O on C's site next to Sn on C's site in C (space group Fd-3m) (charge 0, Cs symmetry) was studied in HSE06 at r2SCAN's lattice, where its average distance between the defect O atom and 2 neighboring C atoms equals 1.388 Å.